First-principles data

According to MS1, MnPd5Si [No. 123] ((001) plane strained biaxially by +3.6%) has a DOS near E_F (about ±0.2 eV) of 0.375 states/eV per atom, a spin polarization near E_F of 3.21 % and a highest spin moment of any atom of 4.140 μB.